DFT results

SnSrS$_2$ (010) surface (space group P2$_1$/m, No. 11), 6.2 Å thick film by HSE12s => E$_{vac}$ − E$_{VBM}$ 4.72 eV
NbTl$_2$CsTe$_4$ (001) surface (space group I$\bar{4}$2m, No. 121), 9.0 Å thick film by GGA-PBEsol => E$_{vac}$ − E$_{VBM}$ 5.21 eV
AlAs (110) surface, 6.0 Å thick film by r²SCAN => E$_{vac}$ − E$_{VBM}$ 5.60 eV; vs experimental value: AlAs (F-43m): ionisation energy = 6 eV
AuScBaSe$_3$ (010) surface (space group P2$_1$/m, No. 11), 10.2 Å thick film by r²SCAN => E$_{vac}$ − E$_{VBM}$ 5.06 eV
AlBN$_2$ (010) surface (space group Pc, No. 7), 16.9 Å thick film by GGA-PBEsol => E$_{vac}$ − E$_{VBM}$ 5.04 eV
GaIn$_3$Sc$_2$N$_6$ (100) surface (space group C2/m, No. 12), 4.8 Å thick film by HISS+SOC => E$_{vac}$ − E$_{VBM}$ 4.00 eV
ZrICl (space group C2/m, No. 12), 2D form, number of layers: 1 by DFT-LDA => E$_{vac}$ − E$_{VBM}$ 4.17 eV
Sr2OTe (space group Cmcm), (110) surface, 16.2 Å film by vdW-DF-cx => E$_{vac}$ − E$_{VBM}$ 4.42 eV
Ca$_2$BN$_2$Cl (001) surface (space group Pnma, No. 62), 9.0 Å thick film by GGA-PBEsol => E$_{vac}$ − E$_{VBM}$ 3.18 eV
Ge$_3$C$_2$ (110) surface (space group Imm2, No. 44), 11.4 Å thick film by HISS+SOC (remark: doubtful: this k-mesh is coarse for a metal) => E$_{vac}$ − E$_{VBM}$ 5.01 eV
IrCeSb (010) surface (space group Pnma, No. 62), 9.1 Å thick film by MS-B86bl => E$_{vac}$ − E$_{VBM}$ 3.58 eV
Ga$_2$HgPo$_4$ (101) surface (space group I$\bar{4}$2m, No. 121), 5.5 Å thick film by HSE => E$_{vac}$ − E$_{VBM}$ 5.33 eV
Sr3GeO (space group Pnma), (100) surface, 7.1 Å film by r²SCAN => E$_{vac}$ − E$_{VBM}$ 2.03 eV
α-cristobalite GeO$_2$ (100) surface (space group P4$_1$2$_1$2, No. 92), 7.5 Å thick film by r²SCAN => E$_{vac}$ − E$_{VBM}$ 7.85 eV
stannite CdAg$_2$GeSe$_4$ (100) surface (space group I$\bar{4}$2m, No. 121), 11.7 Å thick film by GGA-PBEsol => E$_{vac}$ − E$_{VBM}$ 5.87 eV
SnZnS2 (space group Cm), sheet, 2 layers by r2SCAN+D3(BJ) (remark: doubtful) => E$_{vac}$ − E$_{VBM}$ 6.11 eV